When the gas-phase EI fragmentation SiBrI + e⁻ → [SiBr]⁺ + I + 2e⁻ is calculated with PBE0-D3(BJ)//ωB97X-D3(BJ) (remark: not checked against measurements), the thermochemical threshold E_th(0 K) is 10.33 eV.
When Mo(CO)6 adsorbed on a full inhibitor layer of butyltrihydroxysilane (bound by Si(nBu)(OH)3 + H* → SiC4H11O2* + H2O; 2.8 per nm²), less one molecule per cell, on non-crystalline SiO2 with 4.1 surface OH groups per square nanometer (surface cell area 1.45 nm²) is calculated with r²SCAN+rVV10 (remark: one patch of a glass that a learned potential made; the slab has a lower form), the shortest O–H distance between the molecule and an inhibitor (O in the molecule, H in the inhibitor) is 2.10 Å, the vertical position of the precursor's Mo atom relative to the topmost non-hydrogen atom of the unperturbed layer, positive above is -1.0 Å and the net charge of the adsorbed molecule by Bader charge analysis is -0.02 e.
When single Rh atom on S-deficient freestanding monolayer 1T-HfS2, with a closest pair of S atoms removed from the top and bottom surfaces is calculated with r²SCAN+rVV10 (remark: this method missed its lab check), the E_sheet + E_free atom − E_sheet+atom at the most stable site is 6.74 eV, the relative energy of the permeation transition state (reference: isolated atom) is -4.95 eV, the most favorable site energy measured from bulk rhodium is -0.95 eV, the saddle-point energy for Rh permeation through the sheet, relative to bulk Rh is 0.84 eV, the energy of the most strongly bound site measured from the adatom state on the pristine sheet is -2.54 eV and the energy relative to an adatom on the pristine sheet at the transition state for passing through is -0.75 eV.
When the dissociation of adsorbed RhCl(CO)2 into adsorbed Rh(CO)2 and Cl on Cl-precovered Rh(111) (6.0 Cl atoms per nm²) (supercell area of 1.01 nm²) is calculated with optB88-vdW//rev-vdW-DF2 (remark: the same calculation in rev-vdW-DF2 missed its lab check on clean surfaces' barriers; an adsorbed state may be short-lived; no saddle, and the path may rise further), the top of the proposed energy profile, referenced to the adsorbed reactant is 2.15 eV.
We ran rev-vdW-DF2//r²SCAN+rVV10 on the reaction C6H6 → C6H5* + H* (by C-H scission) on bare Ru(0001) (1.01 nm² cell) (remark: r2SCAN+rVV10 missed its lab check on barriers) and found that its surface reaction barrier starting from the adsorbed state is 0.85 eV and its E_TS − E(separated reactants) is -1.54 eV.
We ran harmonic transition-state theory on RPBE//rev-vdW-DF2 on the reaction MoO(C6H6)* → MoO* + C6H6* on Mo(111) (remark: no saddle, as the path falls straight to the products) and found that its log10(k_f/s⁻¹) at 200 °C is 6.7, its log10(k_f/s⁻¹) at 300 °C is 7.9, its log10(k_f/s⁻¹) at 400 °C is 8.7 and its log₁₀(k_−1/s⁻¹), reverse step, per site with θ = 1 for each reacting adsorbate, T = 300 °C is 9.0.
When monoclinic Hf0.5Zr0.5O2 of space group P21/c doped with Y (6.25% of cation sites) and Ce (3.12% of cation sites), compensated by vacancies on 1.56% of O sites (fully relaxed, single Zr15Hf14Y2CeO63 SQS) is calculated with r²SCAN+rVV10 (remark: not checked against measurements), the bulk modulus (Voigt–Reuss–Hill average) is 176 GPa and the polycrystalline shear modulus in the Hill approximation is 88 GPa.
We ran PBE0-D3(BJ)//ωB97X-D3(BJ) on the gas-phase dissociative electron attachment e⁻ + Hf(NMe2)2(NEtMe) → Hf(NMe2)(NEtMe) + NMe2⁻ (remark: not checked against measurements) and found that its thermochemical threshold E_th(0 K) is 3.46 eV.
We ran transition-state theory on r²SCAN+rVV10 on the reaction Si-C + HF → Si-F + H-C of one molecule with one Si-C bond in Si42C10O64 model of amorphous silicon oxycarbide containing 9 at.% carbon and no hydrogen (for a representative 1.89 Å bond between the Si under attack (bound to 2 O, 2 C) and the leaving-group C (bound to 4 Si, at 84°, 103° and 112° to the bond)) (remark: not checked against measurements; the glass is a bond-switching model; no tunnelling or back reaction) and found that its log10 of the pre-exponential factor in s⁻¹ at 900 °C, including the zero-point contribution is 12.8.
We ran r2SCAN on Cu substituting for Sc at the Al3Sc(111)/N-terminated TiN(111) coincidence interface (substituting on the most compressed Sc site, one solute atom per 0.87 nm², matched at 1:4 surface cells, rotated by 0°, TiN strained by -3.4% and -3.4%) (remark: not checked against measurements; an idealized interface, with no sites tried inside the TiN) and found that its segregation energy relative to a substitutional site in bulk Al3Sc (negative = favorable segregation) is -0.40 eV.
We ran transition-state theory on HSE06-D3(BJ)//r²SCAN+rVV10 on the etch step (*Si)2(*SiH)SiH + NH3(g) → (*Si)(*SiH)SiH(NH2) + *SiH (NH3 breaking the Si-Si back bond) on (2×1) Si(100) with H on every dimer atom, one each (1.18 nm² supercell) (remark: r2SCAN+rVV10 missed its lab check on barriers; a higher saddle may lie on the way) and found that its base-10 logarithm of the forward rate per unoccupied site in s⁻¹, from the gas at 1 Torr, 25 °C is -17.7, its base-10 logarithm of the forward rate per unoccupied site in s⁻¹, from the gas at 1 Torr, 250 °C is -9.1, its base-10 logarithm of the forward rate per unoccupied site in s⁻¹, from the gas at 1 Torr, 600 °C is -4.4, its log10 of the kinetic constant in s⁻¹ for the adsorbed molecule passing over the barrier at 25 °C is -12.0 and its log10 of the kinetic constant in s⁻¹ for the adsorbed molecule passing over the barrier at 250 °C is -2.0.
We ran r²SCAN+rVV10 on a free-standing (001) film of 6 cation layers cut from polar orthorhombic (Pca21) HfO2 (polar axis c, with 1 × (O replaced by NH) on each face per 26 Å² cell, faces named by its polarization as cut) (remark: not checked against measurements; the film left that phase as it relaxed, and what it became depends on the search) and found that its average M–(μ_2-NH) bond length at the P+ surface is 2.11 Å, its avg. Bader partial charge of NH (bound to 2 cations, positive polar surface) is -1.17 e, its average bond length of 2-fold coordinated O at the positive polar surface is 2.01 Å, its average Bader charge of 2-fold coordinated O on the positive polar surface is -1.28 e, its average bond length of 3-fold coordinated O at the positive polar surface is 2.05 Å and its average Bader charge of 3-fold coordinated O on the positive polar surface is -1.28 e.
We ran HSE06 band edges on the r²SCAN+rVV10 line-up on a shorted capacitor of polar (Pca21) HfO2 (001) between Mo(110) electrodes (6 cation planes thick, bcc Mo strained to fit the film, abrupt single-domain model, polarization counted from cubic fluorite) (remark: this method missed its lab check; the film is so thin that its interfaces distort its middle) and found that its Φ_n (P pointing away from the interface) is 2.41 eV, its electron barrier Φ_e at the interface with positive bound polarization charge is 2.61 eV, its hole Schottky barrier height with polarization pointing away from the interface is 3.78 eV and its E_F − E_V at the interface that the polarisation points towards is 3.58 eV.
When Hf0.5Zr0.5O2 (polar orthorhombic Pca2₁) doped with La on 6.25% of the cation sublattice and charge-balanced by vacancies on 1.56% of O sites (ε_biax = +2%, (001) film, one Hf15Zr15La2O63 SQS, monodomain, axes: 1 long, 3 along P (P = 0 in fluorite)) is calculated with PBEsol (remark: not checked against measurements), the elastic modulus C11 is 226 GPa, the elastic modulus C22 is 327 GPa, the elastic modulus C33 is 320 GPa, the elastic modulus C23 is 103 GPa, the elastic modulus C13 is 71 GPa and the elastic modulus C12 is 71 GPa.
When HCl adsorbed on bare tetragonal SrTiO3(001), TiO2-ended (coverage 0.83 per nm², reacted: split into Cl (on Ti) and H (on O), 1 Cl-H bond opened) is calculated with RPBE-D3//r²SCAN+rVV10 (remark: not checked against measurements; the real surface's reconstruction is left out; other products may be lower), the reactive adsorption energy from the gas (negative if exothermic) is -1.82 eV.
We ran r²SCAN+rVV10//rev-vdW-DF2 on dissociation of adsorbed cyclo[C(CH2CH3)(SiI)CHCHCHCH] into cyclo[C(CH2CH3)(Si)CHCHCHCH]* and I* on Ni/Si-terminated NiSi(111) (remark: the same calculation in rev-vdW-DF2 missed its lab check; the saddle has no imaginary mode on a rigid slab; the surface itself rearranges; the barrier may be too low, as DFT didn't follow the whole path) and found that its activation energy (E_a) relative to the adsorbed reactant state is 0.28 eV.